## reactant complex of the gas-phase reaction Si(OCH3)3(CH2CH2CH3) + cyclo[NHSiH2NHSiH2] → Si(OCH3)2(CH2CH2CH3)(cyclo[NSiH2NHSiH2]) + CH3OH, singlet; second reactant: a molecular model of a silazane ring of two Si; surface modeled: silicon nitride
PW6B95-D3(BJ)//ωB97X-D3(BJ) results
remark: not checked against measurements; a structure keeps a stray imaginary mode
ΔH_298 with respect to the isolated reactants: -29.1 kJ/mol

## the reactant complex of the gas-phase reaction MoOCl4 + cyclo[OSiH2OSiH2OSiH2OSiH2] → MoO(OSiH2OSiH2OSiH2OSiH2Cl)Cl3, singlet; second reactant: a molecular model of a siloxane ring of four Si; surface modeled: silica
PBE0-D3(BJ)//ωB97X-D3(BJ) results
remark: not checked against measurements
ΔH_298 with respect to the isolated reactants: -36.6 kJ/mol

## an intermediate of the gas-phase insertion MoOCl3 + SiH2 → MoO(SiH2Cl)Cl2, doublet, with both the old and the new bonds
PW6B95-D3(BJ)//ωB97X-D3(BJ) results
remark: not checked against measurements
ΔH_298 with respect to the isolated reactants: -226.8 kJ/mol

## the reactant complex of the gas-phase ligand exchange MoO2Br2 + Al(CH3)2Cl → MoO2BrCl + Al(CH3)2Br, singlet
r2SCAN-D4//ωB97X-D3(BJ) results
remark: not checked against measurements
ΔH_298 with respect to the isolated reactants: -78.2 kJ/mol

## reactant complex of the gas-phase abstraction Ir(MeCp)(chd) + O → Ir(cyclo[C(CH2)CHCHCHCH])(chd) + OH, triplet; chd: 1,3-cyclohexadiene
r2SCAN-D4//ωB97X-D3(BJ) results
remark: not checked against measurements
ΔH_298 with respect to the isolated reactants: -201.3 kJ/mol

## gas-phase WCl₆···AlI₃ adduct formed prior to ligand exchange to WCl₅I and AlClI₂, singlet state
PBE0-D3(BJ)//ωB97X-D3(BJ) results
remark: not checked against measurements
ΔH_298 with respect to the isolated reactants: -56.6 kJ/mol

## product complex of the gas-phase silylation MoH2Cp2 + SiH4 → MoH2(SiH3)Cp + CpH, singlet state
PBE0-D3(BJ)//ωB97X-D3(BJ) results
remark: not checked against measurements
ΔH_298 with respect to the isolated reactants: -12.8 kJ/mol

## an intermediate of the gas-phase reaction Hf(CH3O)3Cp + Si(NH2)4 → Hf(CH3O)3(NH2) + Si(NH2)3(cyclo[CHCHCHCHCH]), singlet, with both the old and the new bonds; second reactant: a molecular model of an amino group; surface modeled: silicon nitride
r2SCAN-D4//ωB97X-D3(BJ) results
remark: not checked against measurements
ΔH_298 with respect to the isolated reactants: 61.9 kJ/mol